DFT results

| Formula | Space group | Case | Method | S (p-type, 10²¹ cm⁻³, 600 K, 1/τ ∝ DOS) [uV/K] |
|---|---|---|---|---|
| cubic perovskite CsCdBr3 | - | temperature: 600, bands: hse06, doping: 21 | Boltzmann transport with scattering in proportion to the density of states (r2SCAN's bands fitted to HSE06's, with spin-orbit coupling) | 72 |
| Cs2MgHgBr6 | Fm-3m, no. 225 | temperature: 600, bands: hse06, doping: 21 | Boltzmann transport with scattering in proportion to the density of states (r2SCAN's bands fitted to HSE06's, with spin-orbit coupling) | 83 |
| Li3N | Pm-3m | temperature: 600, bands: hse06, doping: 21 | Boltzmann transport with scattering in proportion to the density of states (r2SCAN's bands fitted to HSE06's, with spin-orbit coupling) | 134 |
| RuTe2 | Pa-3 | temperature: 600, doping: 21 | scattering in proportion to the density of states in r2SCAN with spin-orbit coupling | 74 |